DFT results

monoclinic HfO2, (Nb_Hf + Y_Hf) complex, charge -1, spin 1/2, about C1 symmetry, nucleus: O with 1 Hf at 2.01 Å, 1 Nb at 2.02 Å and 1 Y at 2.27 Å, 2.02 Å from the atom with the most spin
functional: PBEsol on HSE06 geometries
¹⁷O isotropic hyperfine coupling constant: 4.47 MHz
¹⁷O anisotropic HFCC A_aniso (A∥ = A_iso + 2A_aniso): -4.41 MHz
eQV_zz/h at the ¹⁷O nucleus: -1.60 MHz
Voronoi atomic spin population ρ: 0.042 electrons